DFT results

According to r2SCAN, Ni$_5$Pd$_2$ in Ibam has a formation energy of 0.10 eV/atom. According to r2SCAN, In2HfTeO8 in Cmmm has a formation energy of -2.06 eV/atom. At the r2SCAN level, Sr$_2$YPdO$_6$ in P2$_1$/c shows a formation energy of -2.37 eV/atom. According to r2SCAN, NiRh$_4$Ga$_3$ in Pmmm has a formation energy of -0.58 eV/atom. At the r2SCAN+U level, LaCrSeO$_6$ in P$\bar{3}$1c shows a formation energy of -2.17 eV/atom. At the r2SCAN level, Hf$_2$Ta$_3$Ga$_4$ in P2$_1$/c shows a formation energy of -0.47 eV/atom. According to r2SCAN, LaMg$_2$Zn$_4$ in I4/mmm has a formation energy of -0.25 eV/atom. At the r2SCAN level, Mn$_2$TiSi in P4/mmm shows a formation energy of -0.38 eV/atom. According to r2SCAN, Ca$_2$Au$_3$In$_4$ in Pnma has a formation energy of -0.63 eV/atom. At the r2SCAN level, MgCr$_4$S$_8$ in R$\bar{3}$m shows a formation energy of -0.98 eV/atom. At the r2SCAN level, LaMnIn$_5$ in P4/mmm shows a formation energy of -0.37 eV/atom. According to r2SCAN, MnRh$_4$CuAl$_2$ in P4/mmm has a formation energy of -0.72 eV/atom. At the r2SCAN level, CaLaPt$_2$ in Amm2 shows a formation energy of -1.15 eV/atom. According to r2SCAN, Ca$_3$AuZn in C2/m has a formation energy of -0.43 eV/atom. At the r2SCAN level, Y$_5$Ir$_{19}$P$_{12}$ in P$\bar{6}$2m shows a formation energy of -0.89 eV/atom. At the r2SCAN level, Pt2Sn in I4/mmm shows a formation energy of -0.41 eV/atom. According to r2SCAN, Sr2Au2Ga in C2/c has a formation energy of -0.70 eV/atom. According to r2SCAN+rVV10, Fr2KInBr6 in Fm-3m has a formation energy of -1.64 eV/atom. According to r2SCAN+rVV10, KTlGeTe2S in C2/m has a formation energy of -0.60 eV/atom. At the r2SCAN+rVV10 level, CsYGeBr6 in P312 shows a formation energy of -1.59 eV/atom. According to r2SCAN+rVV10, Na$_2$PtTe$_2$ in Cmc2$_1$ has a formation energy of -0.79 eV/atom. At the r2SCAN level, Ag$_6$Ge$_2$O$_7$ in P2$_1$ shows a formation energy of -0.81 eV/atom. At the r2SCAN level, Na$_2$Sr$_3$PuO$_6$ in C2/m shows a formation energy of -2.76 eV/atom. At the r2SCAN level, Y$_2$Au$_3$Zn$_2$ in Cmcm shows a formation energy of -0.70 eV/atom.